orthorhombic ordered ScAs$_{0.5}$Sb$_{0.5}$ in Imma | SevenNet-l3i5 (machine-learned potential) | volume: 23.1 Å³/atom
orthorhombic Zn$_{2}$Hg$_{2}$MgTe$_{5}$ in C222 | DFT (PBEsol) (remark: doubtful: it relaxed to a cell whose proportions differ from the given one's by over 8%) | volume: 31.6 Å³/atom
orthorhombic Si$_{7}$GeSn$_{6}$ in Imm2 | DFT (PBEsol) | volume: 26.0 Å³/atom
monoclinic Sc$_{4}$AsS$_{4}$ in C2/m, uniaxial strain ∥ [100]: +3% | DFT (PBEsol) | volume: 20.0 Å³/atom
Mg2Sc2Pt3 in R-3m, -3% biaxial strain in the (0001) plane | DFT (PBEsol) | volume: 17.7 Å³/atom
Sn2S3Se in Fmm2, at 12 GPa | rVV10 | volume: 20.1 Å³/atom
GeSi7 in Cm, -0.8% biaxial strain in the (010) plane | DFT (PBEsol) | volume: 20.2 Å³/atom
orthorhombic HgTi$_{2}$Zr$_{2}$ in Cmmm | SOGGA | volume: 19.3 Å³/atom
hexagonal Sn$_{2}$AgNiU$_{2}$ in P$\bar{6}$m2 | r2SCAN meta-GGA | volume: 20.8 Å³/atom
orthorhombic Mo$_{4}$W$_{3}$ in Fmm2, uniaxial strain ∥ [001]: -1.6% | r2SCAN meta-GGA | volume: 15.7 Å³/atom
ScZrTaO6 in P42nm, at 15 GPa | DFT (PBEsol) | volume: 11.3 Å³/atom
monoclinic ordered Sc$_{0.75}$In$_{0.25}$N in C2/c, ε$_{biax}$ = -1.5% in the (001) plane | r2SCAN meta-GGA | volume: 11.5 Å³/atom
trigonal SnY$_{3}$Mg$_{2}$ in P$\bar{3}$m1 | WC | volume: 25.7 Å³/atom
orthorhombic Mn$_{2}$FeSi$_{2}$ in Immm | SevenNet-0 (machine-learned potential) (remark: doubtful: it relaxed to a cell whose proportions differ from the given one's by over 8%) | volume: 12.1 Å³/atom
monoclinic InAlAg$_{2}$S$_{2}$Te$_{2}$ in C2 | DFT (PBEsol) | volume: 26.5 Å³/atom
trigonal MnCo in P3m1, ε$_{biax}$ = +1.2% in the (10$\bar{1}$0) plane | DFT (PBEsol) | volume: 10.3 Å³/atom